DFT results

Formula & Case & Method & d$_{avg}$(Zr–Cl) [Å] & d$_{avg}$(Zr–N) [Å] & d$_{avg}$(Zr–C) [Å] & Nearest Cl–H distance between neighboring molecules [Å] & Nearest C–H distance between neighboring molecules [Å] & min. intermol. H-H dist. [Å] \\
\hline
solid Zr(C11H23N2)(C5Me5)Cl2 (C11H23N2 has SMILES CCN=C([N-]C(C)(C)C)C(C)(C)C) & molecular crystal, sp. gr. P21/c, Z$_{prim}$ = 8, one ordered configuration of the disordered crystal & rev-vdW-DF2 & 2.449 & 2.225 & 2.554 & 2.60 & 2.57 & 2.18 \\